Calculated properties

Formula; Symmetry; Theory; Remark; Result
AgPSe; No. 62; r2SCAN+SOC; The undoped crystal's own electrons and holes change the coefficient by 10 μV/K or more up to 10²⁰ per cm³ at 300 K, up to 10²⁰ at 600 K and up to 10²¹ at 900 K, and the second set's often at heavier doping and lower temperature too. Those values, of which some even have their sign reversed, hang on the overlap, and on giving electrons and holes the same relaxation time. r2SCAN can close a real gap. HSE06 gives these bands a gap of 0.02 eV; "n_i(300 K) 1.5e+20 per cm³; n_i(600 K) 2.3e+20 per cm³; n_i(900 K) 3.2e+20 per cm³"
ZnCd2Se2S; No. 36; r2SCAN+SOC; -; n_i(900 K) 2.9e+15 per cm³
CdNaSb; No. 62; r2SCAN+SOC; The undoped crystal's own electrons and holes change the coefficient by 10 μV/K or more up to 10¹⁸ per cm³ at 300 K, up to 10¹⁹ at 600 K and up to 10²⁰ at 900 K, and the second set's often at heavier doping and lower temperature too. Those values, of which some even have their sign reversed, hang on the gap, and on giving electrons and holes the same relaxation time. r2SCAN usually makes a gap too narrow. HSE06 gives these bands a gap of 0.43 eV; "n_i(300 K) 6e+16 per cm³; n_i(600 K) 2.1e+18 per cm³; n_i(900 K) 9.8e+18 per cm³"
Al2SiSe; No. 122; r2SCAN+SOC; -; n_i(900 K) 2.1e+16 per cm³
AgF; P63/mmc; r2SCAN+SOC; The undoped crystal's own electrons and holes change the coefficient by 10 μV/K or more up to 10¹⁹ per cm³ at 300 K, up to 10²⁰ at 600 K and up to 10²¹ at 900 K, and the second set's often at heavier doping and lower temperature too. Those values, of which some even have their sign reversed, hang on the gap, and on giving electrons and holes the same relaxation time. r2SCAN usually makes a gap too narrow. HSE06 gives these bands a gap of 1.43 eV; "n_i(300 K) 2.8e+18 per cm³; n_i(600 K) 3.2e+19 per cm³; n_i(900 K) 8.8e+19 per cm³"
Li2IrGa; F-43m; HSE06+SOC; -; "n_i(300 K) 8.8e+21 per cm³; n_i(600 K) 8.9e+21 per cm³; n_i(900 K) 8.9e+21 per cm³"
Au2BaGeSeS3; No. 1; HSE06+SOC; -; n_i(900 K) 4.7e+15 per cm³
C12H2AgBr2N4; No. 2; HSE06+SOC; -; "n_i(300 K) 3.8e+15 per cm³; n_i(600 K) 2.4e+18 per cm³; n_i(900 K) 2.4e+19 per cm³"
Sr3SiO; Imma; r2SCAN+SOC; The undoped crystal's own electrons and holes change the coefficient by 10 μV/K or more up to 10¹⁸ per cm³ at 600 K and up to 10¹⁹ at 900 K, and the second set's often at heavier doping and lower temperature too. Those values hang on the gap, and on giving electrons and holes the same relaxation time. r2SCAN usually makes a gap too narrow. HSE06 gives these bands a gap of 0.58 eV; "n_i(300 K) 2.9e+15 per cm³; n_i(600 K) 4.7e+17 per cm³; n_i(900 K) 3.8e+18 per cm³"
Sr5P3F; No. 193; HSE06+SOC; -; n_i(900 K) 6.1e+15 per cm³
In4Cu3Sr8N5; No. 71; r2SCAN+SOC; The undoped crystal's own electrons and holes change the coefficient by 10 μV/K or more up to 10²⁰ per cm³ at 300 K, up to 10²⁰ at 600 K and up to 10²¹ at 900 K, and the second set's often at heavier doping and lower temperature too. Those values, of which some even have their sign reversed, hang on the overlap, and on giving electrons and holes the same relaxation time. r2SCAN can close a real gap; "n_i(300 K) 1.5e+21 per cm³; n_i(600 K) 1.6e+21 per cm³; n_i(900 K) 1.6e+21 per cm³"
WTe2; P-6m2; r2SCAN+SOC; The undoped crystal's own electrons and holes change the coefficient by 10 μV/K or more up to 10¹⁹ per cm³ at 900 K, and the second set's often at heavier doping and lower temperature too. Those values hang on the gap, and on giving electrons and holes the same relaxation time. r2SCAN usually makes a gap too narrow. HSE06 gives these bands a gap of 0.97 eV; "n_i(600 K) 5.4e+16 per cm³; n_i(900 K) 1.5e+18 per cm³"
CuLaBaTe2Se; No. 63; HSE06+SOC; -; "n_i(600 K) 2.7e+14 per cm³; n_i(900 K) 2.9e+16 per cm³"
NaGe3P3; No. 26; HSE06+SOC; -; n_i(900 K) 1.4e+15 per cm³
CuCd2InS4; I-42m; HSE06+SOC; -; n_i(900 K) 5.4e+15 per cm³
Ag2In2Se3S; C2; HSE06+SOC; -; "n_i(600 K) 2e+14 per cm³; n_i(900 K) 1.9e+16 per cm³"
TaIrO4; No. 109; r2SCAN+SOC; The undoped crystal's own electrons and holes change the coefficient by 10 μV/K or more up to 10¹⁸ per cm³ at 900 K, and the second set's often at heavier doping and lower temperature too. Those values hang on the gap, and on giving electrons and holes the same relaxation time. r2SCAN usually makes a gap too narrow. HSE06 gives these bands a gap of 2.34 eV; "n_i(600 K) 2.2e+15 per cm³; n_i(900 K) 2.6e+17 per cm³"
SrAgBi; P63/mmc; r2SCAN+SOC; The undoped crystal's own electrons and holes change the coefficient by 10 μV/K or more up to 10¹⁹ per cm³ at 300 K, up to 10²⁰ at 600 K and up to 10²⁰ at 900 K, and the second set's often at heavier doping and lower temperature too. Those values, of which some even have their sign reversed, hang on the overlap, and on giving electrons and holes the same relaxation time. r2SCAN can close a real gap; "n_i(300 K) 2.1e+19 per cm³; n_i(600 K) 4.3e+19 per cm³; n_i(900 K) 6.9e+19 per cm³"
ScAs3S6; No. 11; HSE06+SOC; -; "n_i(600 K) 6.4e+14 per cm³; n_i(900 K) 6.2e+16 per cm³"
P-copper tungsten sulfide; -; r2SCAN+SOC; -; n_i(900 K) 4.7e+16 per cm³
FeAsP; No. 14; r2SCAN+SOC; The undoped crystal's own electrons and holes change the coefficient by 10 μV/K or more up to 10¹⁹ per cm³ at 600 K and up to 10²⁰ at 900 K, and the second set's often at heavier doping and lower temperature too. Those values, of which some even have their sign reversed, hang on the gap, and on giving electrons and holes the same relaxation time. r2SCAN usually makes a gap too narrow; "n_i(300 K) 3.2e+15 per cm³; n_i(600 K) 2.5e+18 per cm³; n_i(900 K) 3.3e+19 per cm³"
copper selenophosphate; No. 121; HSE06+SOC; -; "n_i(600 K) 1e+16 per cm³; n_i(900 K) 4.1e+17 per cm³"
zirconium diselenide; No. 166; HSE06+SOC; -; "n_i(600 K) 6e+16 per cm³; n_i(900 K) 1.3e+18 per cm³"
Cu4CdZnSn2S8; P-42m; HSE06+SOC; -; "n_i(600 K) 5.4e+14 per cm³; n_i(900 K) 4.4e+16 per cm³"